Task: estimate the HSE06 result for a complex of carbon at a substitutional site and sulfur at a substitutional site in diamond-cubic Ge (at the measured lattice, charge +1, spin 1/2, about C3v symmetry, nucleus: Ge with 4 Ge at 2.44 to 2.45 Å, 6.37 Å from the atom with the most spin, mean of 3 alike) (remark: the isotropic part lacks core polarization).
Answer: ⁷³Ge isotropic HF parameter a -1.64 MHz and uniaxial part (A∥ − A_iso)/2 of the Ge-73 hyperfine tensor -0.35 MHz

Task: estimate the r²SCAN on HSE06 geometries result for Ge on Al's site next to interstitial N in wurtzite AlN (P63mc) (charge +1, spin 1/2, about Cs symmetry, nucleus: Ge with 4 N at 1.83 to 1.86 Å, part of the defect, 1.83 Å from the atom with the most spin) (remark: the isotropic part lacks core polarization).
Answer: ⁷³Ge isotropic HF parameter a 13.5 MHz and uniaxial part (A∥ − A_iso)/2 of the Ge-73 hyperfine tensor 0.55 MHz

Task: estimate the HSE06 result for Ni on Si's site in zinc-blende SiGe (F-43m) (an ordered alloy, charge +1, spin 1/2, about C3v symmetry, nucleus: Ge with 4 Si at 2.40 Å, 6.04 Å from the atom with the most spin, mean of 3 alike) (remark: sensitive to the k-mesh; the isotropic part lacks core polarization).
Answer: ⁷³Ge isotropic HF parameter a -5.75 MHz and uniaxial part (A∥ − A_iso)/2 of the Ge-73 hyperfine tensor -1.55 MHz

Q: What does PBEsol on HSE06 geometries give for an iridium-for-germanium substitution in rutile GeO2 (charge 0, spin 1/2, about D2h symmetry, nucleus: Ge with 6 O at 1.86 to 1.91 Å, 3.46 Å from the atom with the most spin, mean of 4 alike) (remark: the isotropic part lacks core polarization)?
A: The ⁷³Ge isotropic HF parameter a is 2.46 MHz and the uniaxial part (A∥ − A_iso)/2 of the Ge-73 hyperfine tensor is 0.02 MHz.